Computed values

SrIn2P2 (R-3m), (11-20) surface, 6.1 Å film; hybrid DFT (HSE06); electron affinity 3.52 eV
MgTe (magnesium telluride) (R-3m), two-dimensional crystal, number of layers: 1; HSE06+D3; mean distance to the nearest neighbour 2.780 Å; height between the outermost atoms 3.678 Å; lattice constant a 4.614 Å
scheelite-type scandium vanadate, substitutional zinc impurity at the vanadium site, site fraction 1/4; DFT (r2SCAN); substitution energy 9.30 eV
barium zirconium niobium oxide (BaZrNb2O8) (P-3m1), (11-20) slab, 8.8 Å thick film; MACE-MPA-0 (machine-learned potential); surface energy 1.62 J/m2
magnesium lead bromide (MgPbBr4) (P2/m), two-dimensional crystal, number of layers: 1; HISS; mean electron effective mass 0.38 m_e
Sc-Pd-Ga compound Sc4PdGa3 (Pmm2), neutral gallium vacancy defect (site 3 of 3), 32-atom supercell, elemental reference states; DFT (PBEsol); formation energy 2.17 eV
CdI2-type tin diselenide, substitutional tungsten impurity at the tin site, site fraction 1/9; r2SCAN+rVV10; substitution energy 1.03 eV
Al3GaS2Se4 (P1); DFT (r2SCAN); hole mass (harmonic mean over directions) 1.219 m_e; shear modulus (Hill average) 22.34 GPa; Young's modulus (Hill average) 54.69 GPa; energy of mixing from Ga2SSe2 and Al2SSe2 in the Imm2 structure 1.799 meV/atom; Poisson's ratio (Hill average) 0.224; longitudinal speed of sound in a polycrystal 4.163 km/s
vanadium rhodium antimonide (VRhSb) (F-43m), neutral vanadium vacancy defect, supercell of 24 atoms; DFT (PBEsol); density of states within about 0.4 eV of the Fermi level 0.737 states/eV per atom; spin polarisation near the Fermi level 54.78 %; net spin moment of the cell 2.985 μB; largest spin moment on one atom 0.601 μB
SrIn2I4 (C2/m); RS-DDH; computed widest gap near the Fermi level 3.270 eV; computed gap between filled and empty levels 3.270 eV
WReSSe3 (Pmn2_1), two-dimensional crystal, 2L; r2SCAN+D3(BJ) (remark: doubtful: the cells may differ in a second way, such as a distortion that only some of them made, so their differences needn't come from the stated change); work function 4.36 eV
barium copper silicide (BaCuSi) (P-6m2), (11-20) slab, 10.3 Å thick film; DFT-LDA (remark: doubtful: it includes the strain energy of another functional's geometry); surface energy 0.89 J/m2
BaZnP2O7 (barium zinc pyrophosphate) (P-1), substitutional lutetium impurity at the barium site, site fraction 1/4; DFT (PBEsol) (remark: doubtful: the cell isn't fully relaxed); substitution energy 2.53 eV
calcium platinum oxide (Ca6PtO8) (Fm-3m), substitutional nitrogen impurity at the oxygen site (6-fold site), site fraction 1/32; hybrid DFT (HSE06) (remark: doubtful); computed widest gap near the Fermi level 1.739 eV; computed gap between filled and empty levels 1.739 eV
silver nickel sulfide (AgNiS2) (P6_3/mmc), (11-20) slab, 5.0 Å thick film; MACE-MPA-0 (machine-learned potential); surface energy 0.42 J/m2
CeCuOS (P4/nmm), (100) slab, 5.8 Å thick film; DFT (PBEsol); work function 3.03 eV